Relaxed structures from a DFT study of Si on Hf's site next to Ti on Hf's site in HfSiO4 (I41/amd)

They can include metastable forms, forms that only their symmetry keeps from distorting, and reference structures, such as a clean host or a free molecule. Many lattices were held, and may come from another functional. Learned potentials proposed many of the starting structures, and made any amorphous part.

A supercell with the defect (28 Hf, 120 O, 31 Si and 1 Ti atoms), relaxed in r2SCAN:
180
Lattice="9.8718 3.2906 8.9562 3.2906 -9.8718 -8.9562 -3.2906 9.8718 -8.9562" pbc="T T T"
O 0.061 0.422 -16.783
Si 0.093 1.628 -15.672
O 1.212 -1.608 -15.256
O 1.457 1.645 -14.785
Ti 3.262 1.647 -14.32
O 3.257 -0.348 -13.801
O -0.02 3.494 -12.996
Si 3.289 -1.563 -12.707
O 4.238 1.641 -12.357
O 2.109 -4.911 -12.28
O 1.677 1.723 -12.15
Si -0.035 1.926 -12.105
O 2.082 -1.611 -11.616
O 4.504 -1.594 -11.623
Si 3.327 -4.919 -11.199
Si 3.054 1.655 -11.237
Hf -0.007 4.999 -11.142
O 6.514 0.435 -10.804
O -0.066 0.549 -10.777
O 6.509 2.854 -10.799
O -0.066 2.893 -10.648
O 3.305 -6.141 -10.125
O 3.309 -3.707 -10.119
O 3.176 0.442 -10.141
O 3.189 2.851 -10.125
Hf 3.307 -8.229 -9.694
Hf 3.281 -1.639 -9.714
Si 6.549 1.643 -9.715
Hf 3.293 4.921 -9.704
Si -0.027 1.64 -9.569
O 5.359 -1.659 -9.293
O 1.211 -1.603 -9.288
O 5.367 4.937 -9.308
O -1.213 4.981 -9.257
O 1.211 4.967 -9.271
O 5.381 -4.94 -8.623
O 1.207 1.637 -8.557
O 5.342 1.628 -8.633
O 7.777 1.638 -8.647
O -1.214 8.231 -8.626
Hf 3.297 -4.971 -8.2
Si 6.571 -1.659 -8.207
Hf 3.293 1.635 -8.21
Si 6.582 4.933 -8.225
Si 0.005 4.958 -8.178
O 3.349 -7.032 -7.83
O 3.279 -2.895 -7.779
O 3.296 -0.45 -7.792
O 3.314 3.714 -7.794
O 3.319 6.144 -7.792
O 6.561 3.709 -7.16
O 6.56 6.154 -7.155
O 6.569 -2.876 -7.125
O 6.571 -0.445 -7.128
O 0.013 3.733 -7.112
O 0.016 6.169 -7.1
Hf 6.57 -4.963 -6.706
Si 3.278 -1.675 -6.715
Hf 6.596 1.638 -6.723
Si 3.335 4.93 -6.707
Hf -0.008 8.257 -6.713
Hf -0.003 1.653 -6.646
O 2.079 -5.061 -6.264
O 4.497 -5.07 -6.256
O 2.085 1.639 -6.284
O 4.519 1.634 -6.301
O 8.666 1.671 -6.313
O 2.081 8.222 -6.31
O 4.514 8.228 -6.303
O 8.669 4.935 -5.785
O 2.063 -1.673 -5.628
O 4.489 -1.688 -5.625
O 8.659 -1.649 -5.632
O 2.118 4.934 -5.625
O 4.554 4.927 -5.626
Hf 6.706 4.932 -5.281
Si 3.282 -5.136 -5.168
Hf 6.581 -1.67 -5.22
Si 3.309 1.632 -5.221
Si 9.871 1.726 -5.201
Hf 0.031 4.971 -5.205
Si 3.294 8.226 -5.231
O 6.553 -6.228 -4.836
O 6.563 -3.777 -4.81
O -0.004 0.434 -4.788
O 6.583 0.418 -4.818
O 0.012 2.873 -4.79
O 6.637 2.86 -4.821
O 6.612 7.002 -4.807
O 0.016 7.072 -4.81
O 9.871 0.457 -4.159
O 3.268 9.444 -4.153
O 3.279 -3.874 -4.124
O 9.855 -3.711 -4.126
O 3.297 0.408 -4.149
O 3.321 2.851 -4.143
O 9.864 2.901 -4.089
O 3.316 7.013 -4.145
Hf 3.27 -1.673 -3.753
Si 6.56 -5.01 -3.744
Hf 9.885 -1.615 -3.728
Si 6.599 1.641 -3.747
Si 0.001 1.654 -3.711
Hf 3.375 4.934 -3.734
Si 6.587 8.218 -3.728
O 1.181 -1.664 -3.326
O 5.355 -1.676 -3.323
O 7.792 -1.657 -3.324
O 5.563 4.932 -3.344
O 1.261 4.955 -3.318
O 8.081 5.015 -3.27
O 5.341 -4.988 -2.658
O 7.772 -4.971 -2.658
O 7.799 1.626 -2.652
O 5.38 1.652 -2.675
O 5.369 8.225 -2.651
O 1.224 1.651 -2.646
O 7.8 8.22 -2.639
Hf 9.875 1.697 -2.284
Hf 9.862 -4.923 -2.24
Si 6.576 -1.661 -2.244
Hf 3.308 1.644 -2.249
Si 6.756 4.951 -2.244
Hf 3.285 8.228 -2.248
O 3.277 -2.842 -1.838
O 9.885 -2.839 -1.822
O 3.287 -0.432 -1.844
O 9.888 -0.402 -1.835
O 3.338 3.732 -1.84
O 3.33 6.15 -1.836
O 6.574 -2.876 -1.166
O 6.581 -0.44 -1.17
O 6.694 3.73 -1.172
O 6.672 6.157 -1.154
O 6.563 10.299 -1.165
Hf 6.602 1.644 -0.763
Si 3.308 4.939 -0.751
Si 3.289 -1.626 -0.747
Si 9.883 -1.616 -0.75
Hf 6.574 8.234 -0.733
O 4.533 1.65 -0.376
O 11.09 -4.943 -0.342
O 2.112 1.652 -0.344
O 8.662 1.682 -0.332
O 4.497 8.226 -0.332
O 4.51 -1.652 0.318
O 8.663 -1.627 0.324
O 11.096 -1.628 0.341
O 4.523 4.947 0.322
O 8.642 4.933 0.434
Hf 6.586 -1.65 0.743
Si 3.337 1.651 0.721
Hf 6.576 11.528 0.748
Si 9.87 1.657 0.752
Hf 6.565 4.938 0.771
O 6.57 0.432 1.155
O 6.547 2.865 1.163
O 6.581 7.018 1.171
O 6.578 9.448 1.167
O 3.389 0.435 1.79
O 9.866 0.434 1.826
O 3.393 2.862 1.795
O 9.859 2.861 1.853
Hf 9.879 -1.652 2.241
Si 6.529 1.645 2.239
Si 6.589 8.237 2.251
O 5.352 4.946 2.662
O 7.783 4.942 2.695
O 5.3 1.641 3.321
O 7.736 1.65 3.331
O 7.809 8.238 3.327
Hf 9.827 1.638 3.738
Si 6.556 4.946 3.752
O 9.868 -0.439 4.145
O 6.536 3.721 4.82
Hf 6.467 1.646 5.221
O 8.599 1.639 5.634
O 8.649 4.94 6.306
Si 9.827 1.64 6.706
O 9.852 2.859 7.779
